DFT results

- a-InZnO (In:Zn = 2:1), O atom (bonded to 3 In and 1 Zn; 3.66 Å from the defect) at an O vacancy (charge 0; the missing O was bonded to 3 In; nearest metals In at 1.6 Å, In at 2.0 Å, In at 2.1 Å, Zn at 3.6 Å and Zn at 3.6 Å): HSE06 on r²SCAN geometries (remark: such values missed their lab check; a learned potential made the glass) quadrupole coupling C_Q of ¹⁷O 2.22 MHz
- a-InGaO (In:Ga = 1:5), O atom (bonded to 1 In and 2 Ga; 2.43 Å from the defect) at an O vacancy (charge +2; the missing O was bonded to 3 Ga; nearest metals Ga at 1.7 Å, Ga at 2.1 Å, Ga at 2.2 Å, Ga at 2.5 Å and Ga at 3.3 Å): LAK on r²SCAN geometries (remark: such values missed their lab check; a learned potential made the glass) quadrupole coupling C_Q of ¹⁷O 3.80 MHz
- amorphous oxide with a metal composition of In:Ga:Zn = 3:2:1, O atom (bonded to 3 In and 1 Ga; 2.70 Å from the defect) at an O vacancy with one H 3.5 Å away (charge -1; as H on metal; the missing O was bonded to 1 Ga and 3 Zn; the metals nearest to the vacant site are Zn at 1.5 Å, Ga at 1.7 Å, Zn at 2.0 Å, In at 3.3 Å and Ga at 3.5 Å): HSE06 on r²SCAN geometries (remark: such values missed their lab check; a learned potential made the glass; metals trap two of the electrons, and in HSE06 such forms are almost never as stable as charge +1) quadrupole coupling C_Q of ¹⁷O 3.13 MHz
- a-InGaO (In:Ga = 1:1), O atom (bonded to 3 In and 1 Ga; 3.56 Å from the defect) at an O vacancy with one H 2.4 Å away (charge -1; as H on metal; the missing O was bonded to 1 In and 2 Ga; the metals nearest to the vacant site are Ga at 1.3 Å, In at 1.9 Å, Ga at 2.2 Å, Ga at 3.6 Å and In at 3.6 Å): LAK on r²SCAN geometries (remark: such values missed their lab check; a learned potential made the glass; metals trap two of the electrons, and in HSE06 such forms are almost never as stable as charge +1) quadrupole coupling C_Q of ¹⁷O 1.93 MHz
- amorphous oxide with a metal composition of In:Ga:Zn = 3:1:1, O atom (bonded to 3 In; 3.58 Å from the defect) at an O vacancy holding one H (charge -1; as H on metal; the missing O was bonded to 2 In and 2 Zn; nearest metals Zn at 1.7 Å, In at 2.2 Å, Zn at 2.3 Å, In at 2.6 Å and Zn at 3.7 Å): r²SCAN (remark: such values missed their lab check; a learned potential made the glass; it may ionize in a larger cell; metals trap two of the electrons, and in HSE06 such forms are almost never as stable as charge +1) quadrupole coupling C_Q of ¹⁷O 5.26 MHz, field-gradient asymmetry η 0.04
- a-InGaO (In:Ga = 1:2), O atom (bonded to 1 In and 2 Ga at 1.83 to 2.03 Å), pristine structure from quench run 4: r²SCAN with semicore states (remark: such values missed their lab check; a learned potential made the glass) quadrupole coupling C_Q of ¹⁷O 5.31 MHz
- amorphous oxide with a metal composition of In:Ga:Zn = 2:1:3, O atom (bonded to 1 In and 3 Zn; 3.39 Å from the defect) at an O vacancy (charge +2; the missing O was bonded to 2 In and 2 Zn; nearest metals In at 2.4 Å, In at 2.4 Å, Zn at 2.6 Å, Zn at 3.4 Å and Zn at 3.5 Å): r²SCAN (remark: such values missed their lab check; a learned potential made the glass) quadrupole coupling C_Q of ¹⁷O 1.87 MHz, field-gradient asymmetry η 0.22
- a-InGaO (In:Ga = 2:1), O atom (bonded to 3 In and 1 Ga; 3.67 Å from the defect) at two interstitial H from a split H2 (charge 0; as one H on metal and a hydroxyl; the metals nearest to either H are In at 1.7 Å, Ga at 2.5 Å, In at 2.7 Å, In at 2.8 Å and In at 3.0 Å): LAK on r²SCAN geometries (remark: such values missed their lab check; a learned potential made the glass) quadrupole coupling C_Q of ¹⁷O 2.03 MHz
- a-GaZnO (Ga:Zn = 1:2), O atom (bonded to 4 Zn at 1.91 to 2.05 Å), pristine structure from quench run 3: r²SCAN with semicore states (remark: such values missed their lab check; a learned potential made the glass) quadrupole coupling C_Q of ¹⁷O -1.67 MHz
- amorphous In-Ga-Zn oxide (In:Ga:Zn = 2:3:1), O atom (bonded to 2 In and 1 Ga at 1.81 to 2.18 Å), defect-free, quenched sample 8: LAK on r²SCAN geometries (remark: such values missed their lab check; a learned potential made the glass) quadrupole coupling C_Q of ¹⁷O 5.11 MHz
- a-InZnO (In:Zn = 1:2), O atom (bonded to 1 In and 3 Zn; 2.96 Å from the defect) at an O vacancy (charge 0; the missing O was bonded to 2 In and 2 Zn; nearest metals In at 1.8 Å, Zn at 1.8 Å, Zn at 2.5 Å, In at 2.7 Å and Zn at 3.1 Å): HSE06 on r²SCAN geometries (remark: such values missed their lab check; a learned potential made the glass) quadrupole coupling C_Q of ¹⁷O -3.79 MHz
- a-InZnO (In:Zn = 5:1), O atom (bonded to 4 In; 3.23 Å from the defect) at an O vacancy (charge 0; the missing O was bonded to 3 In; nearest metals In at 1.8 Å, In at 1.9 Å, In at 2.4 Å, Zn at 3.0 Å and In at 3.8 Å): r²SCAN (remark: such values missed their lab check; a learned potential made the glass) quadrupole coupling C_Q of ¹⁷O 1.42 MHz, field-gradient asymmetry η 0.48
- a-InZnO (In:Zn = 1:1), O atom (bonded to 4 In; 3.99 Å from the defect) at interstitial H (charge -1; as a hydroxyl; nearest metals Zn at 2.5 Å, Zn at 2.5 Å, In at 2.6 Å, In at 2.9 Å and In at 3.1 Å): LAK on r²SCAN geometries (remark: such values missed their lab check; a learned potential made the glass; it may ionize in a larger cell; metals trap two of the electrons, and in HSE06 such forms are almost never as stable as charge +1; includes a lasting rearrangement of the glass; the sign means little, as η is near 1) quadrupole coupling C_Q of ¹⁷O -3.01 MHz
- a-InZnO (In:Zn = 1:3), O atom (bonded to 2 In and 2 Zn; 3.86 Å from the defect) at an O vacancy (charge +2; the missing O was bonded to 1 In and 3 Zn; nearest metals Zn at 2.1 Å, Zn at 2.1 Å, In at 2.5 Å, Zn at 2.8 Å and In at 3.3 Å): r²SCAN (remark: such values missed their lab check; a learned potential made the glass) quadrupole coupling C_Q of ¹⁷O 0.87 MHz, field-gradient asymmetry η 0.23
- amorphous oxide with a metal composition of In:Ga:Zn = 1:4:1, O atom (bonded to 2 Ga and 1 Zn; to 3 Ga and 1 Zn without the defect; 3.08 Å from the defect) at interstitial H (charge -1; as a hydroxyl; nearest metals Ga at 2.2 Å, Ga at 2.7 Å, Ga at 2.7 Å, Ga at 2.8 Å and In at 3.0 Å): LAK on r²SCAN geometries (remark: such values missed their lab check; a learned potential made the glass; metals trap two of the electrons, and in HSE06 such forms are almost never as stable as charge +1; includes a lasting rearrangement of the glass) quadrupole coupling C_Q of ¹⁷O -3.04 MHz
- InGaZnO$_4$ (amorphous, low density, 5.24 g/cm³), O atom (bonded to 1 In, 1 Ga and 1 Zn; 3.12 Å from the defect) at an O vacancy with one H 3.7 Å away (charge -1; as H on metal; the missing O was bonded to 1 In and 2 Zn; the metals nearest to the vacant site are In at 1.7 Å, Zn at 1.8 Å, Zn at 1.9 Å, Zn at 2.5 Å and Zn at 3.2 Å): HSE06 on r²SCAN geometries (remark: such values missed their lab check; a learned potential made the glass; metals trap two of the electrons, and in HSE06 such forms are almost never as stable as charge +1) quadrupole coupling C_Q of ¹⁷O 4.93 MHz
- amorphous oxide with a metal composition of In:Ga:Zn = 10:1:1, O atom (bonded to 1 In, 1 Ga and 1 Zn at 1.83 to 2.13 Å), pristine structure from quench run 7: LAK on r²SCAN geometries (remark: such values missed their lab check; a learned potential made the glass; the sign means little, as η is near 1) quadrupole coupling C_Q of ¹⁷O -4.07 MHz
- a-GaZnO (Ga:Zn = 2:1), O atom (bonded to 3 Ga; 2.49 Å from the defect) at an O vacancy with one H 2.0 Å away (charge -1; as H on metal; the missing O was bonded to 2 Ga and 2 Zn; the metals nearest to the vacant site are Ga at 1.5 Å, Zn at 1.6 Å, Ga at 2.0 Å, Zn at 2.7 Å and Zn at 2.8 Å): HSE06 on r²SCAN geometries (remark: such values missed their lab check; a learned potential made the glass; metals trap two of the electrons; the sign means little, as η is near 1) quadrupole coupling C_Q of ¹⁷O -6.27 MHz
- amorphous Ga-Zn oxide (Ga:Zn = 5:1), O atom (of a hydroxyl; neighbours Ga at 1.88 Å (which has 5 O), Ga at 2.07 Å (5 O); H at 0.989 Å; 0.99 Å from the defect) at interstitial H (charge -1; as a hydroxyl; nearest metals Ga at 2.3 Å, Ga at 2.6 Å, Ga at 2.7 Å, Zn at 3.0 Å and Ga at 3.2 Å): r²SCAN (remark: such values missed their lab check; a learned potential made the glass; metals trap two of the electrons; includes a lasting rearrangement of the glass; the sign means little, as η is near 1) quadrupole coupling C_Q of ¹⁷O -4.66 MHz, field-gradient asymmetry η 0.97
- a-GaZnO (Ga:Zn = 1:1), O atom (bonded to 1 Ga and 2 Zn; 2.83 Å from the defect) at an O vacancy holding one H (charge +1; as H on metal; the missing O was bonded to 3 Ga; nearest metals Ga at 1.9 Å, Ga at 2.4 Å, Ga at 2.8 Å, Zn at 2.9 Å and Zn at 3.4 Å): r²SCAN (remark: such values missed their lab check; a learned potential made the glass) quadrupole coupling C_Q of ¹⁷O 4.67 MHz, field-gradient asymmetry η 0.70
- a-InGaO (In:Ga = 3:1), O atom (bonded to 2 In and 1 Ga; 3.72 Å from the defect) at interstitial H (charge +1; as a hydroxyl; nearest metals Ga at 2.4 Å, In at 2.6 Å, In at 2.7 Å, In at 2.8 Å and In at 3.1 Å): LAK on r²SCAN geometries (remark: such values missed their lab check; a learned potential made the glass) quadrupole coupling C_Q of ¹⁷O 4.52 MHz
- amorphous In2O3, O atom (of a hydroxyl; neighbours In at 2.15 Å (which has 5 O), In at 2.17 Å (5 O); H at 0.974 Å; 0.97 Å from the defect) at interstitial H (charge -1; as a hydroxyl; nearest metals In at 2.6 Å, In at 2.7 Å, In at 2.9 Å, In at 3.2 Å and In at 3.2 Å): r²SCAN (remark: such values missed their lab check; a learned potential made the glass; metals trap two of the electrons, and in HSE06 such forms are almost never as stable as charge +1; includes a lasting rearrangement of the glass; the sign means little, as η is near 1) quadrupole coupling C_Q of ¹⁷O 6.32 MHz, field-gradient asymmetry η 0.81
- amorphous oxide with a metal composition of In:Ga:Zn = 1:1:2, O atom (bonded to 1 In, 1 Ga and 1 Zn; 3.62 Å from the defect) at two interstitial H from a split H2 (charge 0; as one H on metal and a hydroxyl; the metals nearest to either H are Zn at 1.6 Å, Zn at 2.5 Å, In at 2.6 Å, In at 2.6 Å and In at 2.8 Å): HSE06 on r²SCAN geometries (remark: such values missed their lab check; a learned potential made the glass) quadrupole coupling C_Q of ¹⁷O 5.87 MHz
- amorphous oxide with a metal composition of In:Ga:Zn = 1:2:1, O atom (bonded to 2 Ga and 1 Zn at 1.83 to 1.97 Å), pristine structure from quench run 5: r²SCAN with semicore states (remark: such values missed their lab check; a learned potential made the glass) quadrupole coupling C_Q of ¹⁷O 5.42 MHz
- amorphous Ga2O3, O atom (bonded to 4 Ga; to 3 Ga without the defect; 3.95 Å from the defect) at interstitial H (charge +1; as a hydroxyl; nearest metals Ga at 2.3 Å, Ga at 2.4 Å, Ga at 2.4 Å, Ga at 2.5 Å and Ga at 2.9 Å): LAK on r²SCAN geometries (remark: such values missed their lab check; a learned potential made the glass) quadrupole coupling C_Q of ¹⁷O 1.83 MHz